DFT results

We ran DFT-r2SCAN on Pr6Mg23C (Fm-3m) (remark: metallic, and in good metals electrons carry most of the heat) and found that its Pugh's ductility index (B/G) is 1.64, its longitudinal wave speed cL is 4.94 km s⁻¹, its transverse elastic wave velocity vt is 2.86 km s⁻¹, its average sound speed v_avg is 3.18 km s⁻¹, its Debye temperature θD is 323 K and its glass limit of κ_lat is 0.69 W/m-K.
We ran DFT-r2SCAN on orthorhombic Mg₂NiPdAs₂ (Ibam, orthorhombic) (remark: metallic, and in good metals electrons carry most of the heat) and found that its Pugh's ductility index (B/G) is 2.39, its longitudinal wave speed cL is 4.93 km s⁻¹, its transverse elastic wave velocity vt is 2.55 km s⁻¹, its average sound speed v_avg is 2.86 km s⁻¹, its Debye temperature θD is 333 K and its glass limit of κ_lat is 0.86 W/m-K.
We ran DFT-r2SCAN on Mn3B (Cmcm) (remark: metallic, and in good metals electrons carry most of the heat) and found that its Pugh's ductility index (B/G) is 0.96, its longitudinal wave speed cL is 6.29 km s⁻¹, its transverse elastic wave velocity vt is 4.16 km s⁻¹, its average sound speed v_avg is 4.55 km s⁻¹, its Debye temperature θD is 614 K and its glass limit of κ_lat is 1.7 W/m-K.
When tetragonal AgBS₂O₈ (P4/ncc, tetragonal) is calculated with DFT-r2SCAN, the Pugh's ductility index (B/G) is 2.99, the longitudinal wave speed cL is 3.91 km s⁻¹, the transverse elastic wave velocity vt is 1.88 km s⁻¹, the average sound speed v_avg is 2.11 km s⁻¹, the Debye temperature θD is 279 K and the glass limit of κ_lat is 0.84 W/m-K.
We ran r²SCAN+rVV10 on rhombohedral MgAs₂Se₄ (R-3m, rhombohedral) and found that its Pugh's ductility index (B/G) is 1.70, its longitudinal wave speed cL is 3.82 km s⁻¹, its transverse elastic wave velocity vt is 2.19 km s⁻¹, its average sound speed v_avg is 2.43 km s⁻¹, its Debye temperature θD is 256 K and its glass limit of κ_lat is 0.57 W/m-K.
When tetragonal Ba₄NTe₂ (I4/mmm, tetragonal) is calculated with r²SCAN+rVV10 (remark: metallic, and in good metals electrons carry most of the heat), the Pugh's ductility index (B/G) is 2.77, the longitudinal wave speed cL is 3.11 km s⁻¹, the transverse elastic wave velocity vt is 1.54 km s⁻¹, the average sound speed v_avg is 1.72 km s⁻¹, the Debye temperature θD is 155 K and the glass limit of κ_lat is 0.31 W/m-K.
When Nb2Ni3S8 (Pbam) is calculated with DFT-r2SCAN, the Pugh's ductility index (B/G) is 1.19, the longitudinal wave speed cL is 4.30 km s⁻¹, the transverse elastic wave velocity vt is 2.71 km s⁻¹, the average sound speed v_avg is 2.98 km s⁻¹, the Debye temperature θD is 333 K and the glass limit of κ_lat is 0.76 W/m-K.
We ran DFT-r2SCAN on AgCuGaF6 (C2/c) and found that its Pugh's ductility index (B/G) is 3.11, its longitudinal wave speed cL is 3.91 km s⁻¹, its transverse elastic wave velocity vt is 1.86 km s⁻¹, its average sound speed v_avg is 2.09 km s⁻¹, its Debye temperature θD is 261 K and its glass limit of κ_lat is 0.75 W/m-K.
We ran DFT-r2SCAN on rhombohedral Na₃MnCr₃S₈ (R-3m, rhombohedral) and found that its Pugh's ductility index (B/G) is 1.55, its longitudinal wave speed cL is 5.75 km s⁻¹, its transverse elastic wave velocity vt is 3.39 km s⁻¹, its average sound speed v_avg is 3.76 km s⁻¹, its Debye temperature θD is 421 K and its glass limit of κ_lat is 0.99 W/m-K.
When rhombohedral La₂Ni₃Ir (R-3m, rhombohedral) is calculated with DFT-r2SCAN (remark: metallic, and in good metals electrons carry most of the heat), the Pugh's ductility index (B/G) is 3.67, the longitudinal wave speed cL is 4.08 km s⁻¹, the transverse elastic wave velocity vt is 1.82 km s⁻¹, the average sound speed v_avg is 2.06 km s⁻¹, the Debye temperature θD is 238 K and the glass limit of κ_lat is 0.65 W/m-K.
We ran DFT-r2SCAN on hexagonal Sr₂Au₃Al₆ (P-62m, hexagonal) (remark: metallic, and in good metals electrons carry most of the heat) and found that its Pugh's ductility index (B/G) is 2.09, its longitudinal wave speed cL is 4.32 km s⁻¹, its transverse elastic wave velocity vt is 2.34 km s⁻¹, its average sound speed v_avg is 2.61 km s⁻¹, its Debye temperature θD is 280 K and its glass limit of κ_lat is 0.65 W/m-K.
We ran DFT-r2SCAN on hexagonal BaCuP (P6₃/mmc, hexagonal) and found that its Pugh's ductility index (B/G) is 1.57, its longitudinal wave speed cL is 4.62 km s⁻¹, its transverse elastic wave velocity vt is 2.72 km s⁻¹, its average sound speed v_avg is 3.01 km s⁻¹, its Debye temperature θD is 314 K and its glass limit of κ_lat is 0.69 W/m-K.